According to r2SCAN meta-GGA, HgRb2O2 (I4/mmm, no. 139) has a calculated band gap Eg of 2.58 eV.

At the HSE06 hybrid DFT level, SrIr2CuGa4 (R-3m) shows a calculated band gap Eg of 0.00 eV.

According to HISS, Ga2Cu3Y (P6_3/mmc, no. 194) has a calculated band gap Eg of 0.00 eV.

According to HSE06 hybrid DFT, a (10-10) slab of In3AgAu2Ca3 (P-62m, no. 189) (13.7 Å thin film) has a calculated band gap Eg of 0.00 eV.

According to DFT (PBEsol), a (100) slab of Sc3As2Se (Immm, no. 71) (7.6 Å thin film) has a calculated band gap Eg of 0.00 eV.

At the r2SCAN meta-GGA level, Sc5ZrSb6 (C2/m) shows a calculated band gap Eg of 0.00 eV.

According to r2SCAN+SOC, a (110) slab of PbRhZrLi (F-43m, no. 216) (11.5 Å thin film) has a calculated band gap Eg of 0.00 eV.

According to r2SCAN meta-GGA, a (100) slab of Zn2MgSe3 (I-4m2, no. 119) (10.1 Å thin film) has a calculated band gap Eg of 2.56 eV.

According to HSE12, Bi2AlGa (I-42d, no. 122) has a calculated band gap Eg of 0.00 eV.

According to HSE06 hybrid DFT, a (010) slab of Al3CoTi4 (Cm, no. 8) (7.5 Å thin film) has a calculated band gap Eg of 0.00 eV.

According to HSE06 hybrid DFT, Cu2AgAlNi12 (P-1, no. 2) has a calculated band gap Eg of 0.00 eV.

At the DFT (PBEsol) level, a (100) slab of Ag4Sr (I4/mmm, no. 139) (4.3 Å thin film) shows a calculated band gap Eg of 0.00 eV.

At the HISS level, a (110) slab of MgCa4 (I4/m, no. 87) (6.8 Å thin film) shows a calculated band gap Eg of 0.00 eV.

According to DFT (PBEsol), a (11-20) slab of IrBaGeO6 (P312, no. 149) (5.1 Å thin film) (remark: not the ground state) has a calculated band gap Eg of 0.68 eV.

According to DFT (PBEsol), Ga2NbPO8 (P-4) has a calculated band gap Eg of 4.66 eV.

At the HSE12 level, the (100) surface of Cs5AuBr4 (I4/mmm) (10.2 Å film) shows a calculated band gap Eg of 3.40 eV.

According to TPSS, AlPtO4 (Pmmm, no. 47) has a calculated band gap Eg of 0.00 eV.

At the HSE06 hybrid DFT level, ZrCo2Ni4 (I4/mmm) shows a calculated band gap Eg of 0.00 eV.

At the DFT-LDA level, the (001) surface of BaCaPb (P4/nmm) (8.4 Å film) shows a calculated band gap Eg of 0.25 eV.

According to DFT (PBEsol), a (110) slab of Al4Pd5Mg (P4/mmm, no. 123) (6.4 Å thin film) has a calculated band gap Eg of 0.00 eV.

According to DFT (PBEsol), a (110) slab of V5Se4 (I4/m, no. 87) (13.0 Å thin film) has a calculated band gap Eg of 0.00 eV.

According to r2SCAN meta-GGA, GaGe3C3N (Pm, no. 6) has a calculated band gap Eg of 2.29 eV.

At the r2SCAN+rVV10 level, a (110) slab of Ni3RuY4 (P4/mmm, no. 123) (11.8 Å thin film) shows a calculated band gap Eg of 0.00 eV.

At the DFT (PBEsol) level, the (010) surface of CuGe2P3 (Cc) (17.0 Å film) shows a calculated band gap Eg of 0.00 eV. Experiment gives bulk CuGe2P3 (phase not stated) a band gap of 0.9 eV (298 K).